Calculated properties

compound & functional & result \\
\hline
tetragonal ZnGeP$_{2}$(100) grown on hexagonal Na$_{3}$Sb(10$\bar{1}$1) & r2SCAN+rVV10 & work of separation 0.826 J/m²; shortest distance across 2.57 Å; interface dipole 2.12 eV \\
tetragonal Nb$_{5}$Te$_{4}$(110) grown on hexagonal La(0001) & r2SCAN+rVV10 & work of separation 1.55 J/m²; shortest distance across 3.10 Å; contact potential 0.604 eV \\
tetragonal Co$_{2}$B(211) grown on fcc Cu(100) & r2SCAN+rVV10 & work of separation 3.50 J/m²; shortest distance across 2.02 Å; contact potential 0.401 eV \\
fcc Al(111) grown on cubic Ir(111) & r2SCAN+rVV10 & work of separation 5.46 J/m²; shortest distance across 2.55 Å; contact potential -1.52 eV \\
rhombohedral Ga$_{2}$O$_{3}$(0001) grown on rhombohedral RbNdSe$_{2}$(0001) & r2SCAN+rVV10 & work of separation 0.332 J/m²; shortest distance across 2.90 Å; interface dipole 1.42 eV \\
hexagonal PtSn(10$\bar{1}$1) grown on cubic MgPd(100) & r2SCAN+rVV10 & work of separation 2.89 J/m²; shortest distance across 2.60 Å; contact potential 0.259 eV \\
Fm-3m Al(110) on P-31m Ta2N(10-10), fit 3 & r2SCAN+rVV10 & work of separation 3.32 J/m²; shortest distance across 2.01 Å; contact potential 0.0350 eV \\
P3121 Te(10-10) on I-42d CuInSe2(101) & r2SCAN+rVV10 & work of separation 0.325 J/m²; shortest distance across 2.53 Å; interface dipole -0.413 eV \\